DFT (PBEsol) run on tantalum platinum silicide (Ta5Pt3Si8) (space group No. 6), (001) plane strained biaxially by +0.75% finished: electronic density of states near the Fermi level (within about 0.4 eV) = 0.398 states/eV per atom, E_strained − E_unstrained = 1.218 meV/atom, average in-plane stress (tensile positive) = 1.811 GPa
rev-vdW-DF2 run on MoReSn2S8 (space group P3m1) (remark: doubtful: it includes the strain energy of another functional's geometry) finished: formation enthalpy = -0.37 eV per atom
rigid-ion Morse (force field) run on MgZn2O3 (space group P3m1), -0.75% biaxial strain in the (0001) plane finished: volume = 11.7 Å3/atom
DFT (PBEsol) run on MnFe2PdNi2 (space group Cm), +2.4% biaxial strain in the (001) plane, other dimensions held finished: mean NN distance = 2.492 angstrom, shortest Pd nearest-neighbour distance = 2.557 angstrom, longest Pd–neighbour distance in the first coordination sphere = 2.654 angstrom
MACE-MPA-0 (machine-learned potential) run on Co2PdNi intermetallic (space group No. 166), (0001) plane strained biaxially by -3%, remaining dimensions unchanged finished: E_strained − E_unstrained = 35.81 meV/atom, average in-plane stress (tensile positive) = -16.96 GPa
DFT (PBEsol) run on B2 FeAl, under uniaxial strain of +1% in the [001] direction (remark: without LO-TO splitting) finished: ω_max(Γ) = 360 cm^-1
GW (G0W0@PBE) run on cubic WO3, (110) plane strained biaxially by +1.5%, remaining dimensions unchanged finished: calculated smallest direct gap = 1.950 eV; vs observed: unstrained WO3 (P21/c): smallest direct gap = 3.5 eV (direct optical gap, photoelectrochemical)
DFT (PBEsol) run on Nb2RuCu intermetallic (space group No. 123) finished: electronic density of states near the Fermi level (within about 0.2 eV) = 0.807 states/eV per atom, average band velocity magnitude at EF = 3.233 10⁵ m/s